Simulation summary

Within PBEsol on rescaled r²SCAN geometries, a free-standing 0.43 nm diameter [001] nanowire of TiSi2 in Fddd (with a the shortest axis and c the longest, 9 atoms per repeat, as Ti3Si6, 300 K, current along the wire) (remark: not checked against measurements; partly reconstructed from the ideal cut) is found to have a ballistic Landauer conductance at μ − E_F = -0.2 eV of 0.475 G₀, a ballistic Landauer conductance at μ − E_F = -0.1 eV of 0.523 G₀, a ballistic Landauer conductance at μ − E_F = +0.1 eV of 0.502 G₀ and a ballistic Landauer conductance at μ − E_F = +0.2 eV of 0.0894 G₀.
A free-standing 0.94 nm diameter [111] nanowire of OsSi in Pm-3m (28 atoms per repeat, as Os14Si14, 300 K, current along the wire) was studied in PBEsol + non-self-consistent spin-orbit coupling on rescaled r²SCAN geometries (remark: not checked against measurements), where its ballistic Landauer conductance at μ − E_F = -0.2 eV equals 6.96 G₀, its ballistic Landauer conductance at μ − E_F = -0.1 eV equals 7.25 G₀, its ballistic Landauer conductance at μ − E_F = +0.1 eV equals 4.67 G₀ and its ballistic Landauer conductance at μ − E_F = +0.2 eV equals 3.72 G₀.
A free-standing [0001] nanowire (d = 0.82 nm) of vanadium disilicide in P6_222 (27 atoms per repeat, as V9Si18, 300 K, current along the wire) was studied in r²SCAN (remark: not checked against measurements; magnetic here, unlike the bulk, perhaps spuriously), where its ballistic conductance G_b equals 1.42 G₀, its ballistic Landauer conductance per cross-sectional area G/A equals 0.206 ×10¹⁵ S/m², its area-normalized ballistic conductance relative to bulk equals 0.511, its σ/σ_bulk (same constant τ) equals 0.180 and its majority-spin ballistic conductance fraction G_maj/(G_maj + G_min) equals 67 %.
Within r²SCAN, a free-standing [2-1-10] nanowire (d = 0.47 nm) of Cu2Al3 in P-3m1 (5 atoms per repeat, as Al3Cu2, 300 K, current along the wire) (remark: not checked against measurements; magnetic here, unlike the bulk, perhaps spuriously; another spin state competes) is found to have a ballistic Landauer conductance at μ − E_F = -0.2 eV of 3.96 G₀, a ballistic Landauer conductance at μ − E_F = -0.1 eV of 3.75 G₀, a ballistic Landauer conductance at μ − E_F = +0.1 eV of 3.08 G₀ and a ballistic Landauer conductance at μ − E_F = +0.2 eV of 3.79 G₀.